[DFT-r2SCAN] Ni replacing Al at the (211) twin in θ CuAl2, solute swapped for an Al atom 0.9 Å from the plane of the boundary, one per 0.74 nm² of boundary area (remark: not checked against measurements): ΔE_seg from a substitutional site in bulk CuAl2 (negative = attractive) = -0.62 eV
[DFT-r2SCAN] Ti substituting for Cu at the coincidence interface of Al-terminated θ-CuAl2(001) with O-terminated α-quartz SiO2(0001), one solute atom per 1.08 nm², matched at 3:5 surface cells, rotated by 15°, SiO2 strained by 3.5% and -0.4% (remark: not checked against measurements; an idealized interface, with no sites tried inside the SiO2; the partner has distorted): minimum segregation energy over all sites, relative to a substitutional site in bulk CuAl2 (negative if bound) = -1.06 eV